First-principles data

1. galena (PbS), (001) biaxial strain, ε = -1.5%: GW (G₀W₀@PBE) calculated E$_{g}$ 0.71 eV [observed: unstrained PbS (Fm-3m): band gap 0.42 eV (300 K)]
2. lanthanum yttrium aluminum oxide LaYAl$_{2}$O$_{6}$ (R32), uniaxial [11$\bar{2}$0] strain of +3.6%: PBE0+D3(BJ)-ATM (remark: doubtful: the cells may differ in a second way, such as a distortion that only some of them made, so their differences needn't come from the stated change) calculated E$_{g}$ 6.68 eV
3. molybdenum chromium silicide MoCr$_{2}$Si$_{6}$ (C222), (001) biaxial strain, ε = -0.5%: DFT (PBE) maximum first-shell Mo–neighbour separation r$_{max}$ 2.583 Å, lattice strain Δd/d$_{0}$ of the (001) planes 0.274 %
4. barium lead hafnium oxide BaPbHf$_{2}$O$_{6}$ (Pmm2): DFT (PBEsol) Debye temperature from elastic constants 414.3 K
5. Ta2MoCo9 (R-3m), +1.6% uniaxial strain along [0001]: DFT (PBE) DOS near E$_{F}$ (about ±0.4 eV) 0.973 states/eV per atom
6. EuSrTi2O6 (P4/mmm): DFT (PBEsol) maximum local spin moment 6.455 Bohr magnetons
7. Si7C3Ge4 (Imm2), at 10 GPa: PET-OMAD-S (machine-learned potential) cell volume per atom 14.7 Å³/atom
8. AgAl$_{3}$ intermetallic (Cmmm), uniaxial [010] strain of +1.6%: DFT (PBEsol) cell volume per atom 16.4 Å³/atom
9. Pb3CdS4 (Pmmm), +1% biaxial strain in the (001) plane: RPBE calculated E$_{g}$ 0.25 eV
10. CuScOTe (Pmm2): DFT (PBEsol) frequency of the lowest Γ-point optical mode (negative values denote imaginary frequencies) 50.21 cm^-1
11. ScGa2Al2N5 (P-1): DFT (PBE) cell volume per atom 9.6 Å³/atom
12. GeHf$_{2}$N$_{4}$ (I$\bar{4}$2d): DFT (PBE) (remark: without LO-TO splitting) ω$_{max}$(Γ) 764 cm^-1
13. ordered Mg$_{0.5}$Zn$_{0.5}$O (P$\bar{6}$m2), uniaxial [0001] strain of +1.6%: PET-OMAD-S (machine-learned potential) strain energy per atom 1.389 meV/atom, axial stress under uniaxial loading (tensile positive) 2.416 GPa
14. tin nitride Sn$_{3}$N$_{4}$ (I$\bar{4}$3d): MACE-MPA-0 (machine-learned potential) formation energy from the elements 0.27 eV per atom
15. RuO2 (P42/mnm), +1.2% biaxial strain in the (001) plane: PET-MAD-S 1.6 (machine-learned potential) strain energy per atom 3.582 meV/atom, average in-plane normal stress (+ tensile, − compressive) 4.493 GPa
16. ordered In$_{0.5}$Ga$_{0.5}$Se$_{0.5}$Te$_{0.5}$, sheet, biaxial in-plane strain ε = +1.2%: SCAN electron effective mass m* 0.17 m_e